First-principles data

Q: What does RPBE on r2SCAN geometries give for Ir diffusion via vacancies in cubic Rh-Al compound RhAl in Pm-3m (at a Rh lattice site with a paired Rh vacancy, rich limits bounded by the pure elements or by spontaneously forming vacancies, no competing compounds included) (remark: the same calculation in r2SCAN missed its lab check; diffusion in real samples may be far faster)?
A: The activation energy for diffusion including vacancy formation in the rhodium-rich limit is 5.36 eV and the activation energy for diffusion including vacancy formation in the aluminum-rich limit is 3.77 eV.